Simulation summary

- In5NAs4 (I-4): r2SCAN meta-GGA lattice parameter a 9.268 angstrom, unit cell dimension c 5.891 angstrom
- MgCo3O6 (C2/m), Rh-on-Co substitution (site 1 of 2), sublattice concentration 1/9: r2SCAN meta-GGA lattice parameter a 4.904 angstrom, lattice parameter b 8.345 angstrom, unit cell dimension c 5.084 angstrom, mean dopant–neighbour distance over the 6 closest atoms 1.988 angstrom, relative change in volume per atom 1.999 %
- CaAcOsO6 (P312), Br substituting for O, 1 in 18: r2SCAN meta-GGA lattice parameter a 5.564 angstrom, unit cell dimension c 5.268 angstrom, average nearest-neighbor distance at the doped site 2.612 angstrom, relative change in volume per atom 2.764 %
- In6Ga2Bi (C2/m): GGA-PBEsol lattice parameter a 10.70 angstrom, lattice parameter b 4.695 angstrom, unit cell dimension c 9.765 angstrom, theoretical density 7.750 g/cm3, ⟨dNN⟩ 3.109 angstrom, cell angle beta (conventional cell) 115.0 degrees
- MgCd2HgSe4 (Pmm2): r2SCAN meta-GGA lattice parameter a 4.323 angstrom, lattice parameter b 8.612 angstrom, unit cell dimension c 6.096 angstrom
- Pt2Te (P6_3/mmc), P-on-Te substitution, sublattice concentration 1/8: r2SCAN meta-GGA lattice parameter a 3.853 angstrom, unit cell dimension c 8.911 angstrom, mean dopant–neighbour distance over the 6 closest atoms 2.488 angstrom, relative change in volume per atom -2.398 %
- Sn3O4 (P2_1/c), Zr-on-Sn substitution (6-fold site), 16.7% Zr doping: HSE06+D3 lattice parameter a 8.147 angstrom, lattice parameter b 4.880 angstrom, unit cell dimension c 5.811 angstrom, mean dopant–neighbour distance over the 6 closest atoms 2.099 angstrom, relative change in volume per atom 1.419 %
- Pb6Sn2Se7Te (Pm), S-on-Se substitution (site 4 of 7), sublattice concentration 1/14: r2SCAN meta-GGA lattice parameter a 10.68 angstrom, lattice parameter b 4.359 angstrom, unit cell dimension c 10.85 angstrom, mean dopant–neighbour distance over the 6 closest atoms 3.055 angstrom, relative change in volume per atom -0.261 %
- Ti4AuZn (P4/mmm), Nb-on-Ti substitution (next to 8 Ti and 4 Zn), sublattice concentration 1/16: r2SCAN meta-GGA lattice parameter a 3.055 angstrom, unit cell dimension c 10.63 angstrom, mean dopant–neighbour distance over the 12 closest atoms 2.902 angstrom, relative change in volume per atom 0.248 %
- Ta3Ru (P4/mmm), Ag-on-Ru substitution, sublattice concentration 1/8: GGA-PBEsol lattice parameter a 3.203 angstrom, unit cell dimension c 6.471 angstrom, mean dopant–neighbour distance over the 8 closest atoms 2.788 angstrom, relative change in volume per atom 0.749 %
- SrCaInN (Cmcm), Ba-on-Ca substitution, sublattice concentration 1/8: r2SCAN meta-GGA lattice parameter a 3.664 angstrom, lattice parameter b 21.53 angstrom, unit cell dimension c 5.043 angstrom, mean dopant–neighbour distance over the 4 closest atoms 2.687 angstrom, relative change in volume per atom 1.939 %
- PbPtF6 (R-3m): HSE06 hybrid DFT lattice parameter a 7.364 angstrom, unit cell dimension c 7.137 angstrom, theoretical density 7.673 g/cm3, ⟨dNN⟩ 2.039 angstrom, average distance d_avg from Pb to the 12 nearest atoms 2.767 angstrom [measured: a = 7.23, c = 7.07 Å (BaGeF6 type, powder), density = 7.98 g/cm³ (BaGeF6 type, powder)]